| Crystal | Symmetry | Method | Remark | Total magnetic moment per atom [Bohr magnetons per atom] |
|---|---|---|---|---|
| AlGaOs | P4/nmm, no. 129 | r2SCAN+rVV10 | - | 0.00 |
| Mg2GeS4 | Pnma, no. 62 | DFT (r2SCAN) | - | 0.00 |
| TlSc2CaC | P4/mmm, no. 123 | DFT (r2SCAN) | - | 0.00 |
| Be | Pm-3n | DFT (r2SCAN) | - | 0.00 |
| Na3(SeO3)F | R3m | DFT (r2SCAN) | - | 0.00 |
| LuRa2CsS4 | Cmmm, no. 65 | r2SCAN+rVV10 | - | 0.00 |
| NASICON-type Zr2Na4Ge3O12 | - | DFT (r2SCAN) | - | 0.00 |
| In7HoNa | P4/mmm, no. 123 | DFT (r2SCAN) | 4f moments left out | 0.00 |
| WTiNa2O6 | R3, no. 146 | hybrid DFT (HSE06) | - | 0.00 |
| RbKWO4 | Cm | DFT (r2SCAN) | - | 0.00 |
| Sn2Bi2Se5 | C2/m, no. 12 | r2SCAN+rVV10 | - | 0.00 |
| Th3Sb | I-4, no. 82 | DFT (r2SCAN) | - | 0.00 |
| LuAsO4 (lutetium orthoarsenate) | Cmcm, no. 63 | DFT (r2SCAN) | - | 0.00 |
| ThRh2B2C | I4/mmm | DFT (r2SCAN) | - | 0.00 |
| Pb2Pd2Ba | P4/nmm, no. 129 | DFT (PBEsol) | - | 0.00 |
| Al2Ga2SbAs3 | Fmm2, no. 42 | r2SCAN+rVV10 | - | 0.00 |
| Sr2Pt | Fm-3m | DFT (PBEsol) | - | 0.00 |
| Nb2Be2O5 | R3m, no. 160 | DFT (r2SCAN) | - | 0.02 |
| Cd3AsBr3 | Pm, no. 6 | r2SCAN+rVV10 | - | 0.00 |
| SrBr2 | P-3m1 | DFT (r2SCAN) | - | 0.00 |
| InGeCl3 | R3m, no. 160 | r2SCAN+rVV10 | - | 0.00 |
| NaKTe | P4/nmm, no. 129 | r2SCAN+rVV10 | - | 0.00 |
| ullmannite-type IrSbS | - | DFT (r2SCAN) | - | 0.00 |
| Sn2TeI2 | P-3m1, no. 164 | DFT (r2SCAN) | - | 0.00 |
| BeAs2 | C222_1, no. 20 | DFT (r2SCAN) | - | 0.00 |
| delafossite silver iron oxide | R-3m, no. 166 | DFT (r2SCAN) | - | 0.00 |
| HgAu3Cs3 | P-62m, no. 189 | optB86b-vdW | - | 0.00 |
| Na2Ge3O7 | Cmc21 | r2SCAN+rVV10 | - | 0.00 |
| Bi2Pd3S2 | C2/m, no. 12 | r2SCAN+rVV10 | - | 0.00 |
| WNa4O5 | P-1, no. 2 | r2SCAN+U | - | 0.00 |
| SnCa2Sr3S6 | P1, no. 1 | DFT (r2SCAN) | - | 0.00 |
| Pb2CaF6 | I4/mmm, no. 139 | DFT (r2SCAN) | - | 0.00 |